Calculated properties

formula & space group & system & functional & result \\
\hline
HfRh$_{6}$SiP$_{3}$ & P-6, no. 174 & neutral vacancy on the Rh sublattice (11-fold site), 33-atom supercell & DFT-HSE06 & D(E) averaged from about 0.4 eV below to about 0.4 eV above E$_{F}$ 0.333 states/eV per atom \\
Y2Rh3Cu & R-3m & - & DFT-r2SCAN & D(E) averaged from about 0.4 eV below to about 0.4 eV above E$_{F}$ 0.695 states/eV per atom \\
TlCl$_{2}$Br & Cm, no. 8 & - & HSE06+D3 & calculated electronic band gap 2.99 eV \\
Mg$_{2}$Cd$_{2}$Te$_{3}$Se & C2, no. 5 & - & DFT-r2SCAN & v$_{t}$ (polycrystal) 1.753 km s⁻¹; θ$_{D}$ from the mean sound velocity 183.5 K \\
OsCd$_{2}$C$_{6}$N$_{6}$ & P-31m, no. 162 & neutral vacancy on the Cd sublattice, 30-atom supercell & DFT (LDA) & net spin magnetisation per cell 1.998 μ_B; maximum local spin moment 0.521 μ_B \\
HfNAt & Pmmn & sheet, 2 layers & rVV10 & cleaving energy 0.36 J m-2 \\
Y$_{2}$RuIr$_{3}$Ga$_{4}$ & P-4m2, no. 115 & - & DFT-PBEsol & D(E) averaged from about 0.4 eV below to about 0.4 eV above E$_{F}$ 0.554 states/eV per atom \\
ZrNb$_{2}$MoN$_{4}$ & P3m1, no. 156 & (11-20) facet, 7.5 Å thick layer & DFT-HSE06 & D(E) averaged from about 0.2 eV below to about 0.2 eV above E$_{F}$ 0.260 states/eV per atom \\